Computed values

At the transition-state theory on r2SCAN+rVV10 (no better than guessing on published processes) level, the initial uptake of tricarbonyl(2,3-dimethylbutadiene)ruthenium with no inhibitor on bare Ru(0001) versus methylated amorphous SiO2 (a model of SiOCH), with 2.8 Si-CH3 and 1.4 OH per nm² (precursor at 10 Pa) (remark: this method missed its lab check on sticking probabilities; first steps on ideal surfaces, not a film's selectivity; one patch of a glass that a learned potential made; the slab may have a lower form; this approach missed its lab check on selectivity; uptake on Ru(0001) may be too high; uptake on SiOCH may be too low) shows a log10 of the uptake rate ratio of Ru(0001) to SiOCH at 150 °C of 13.3.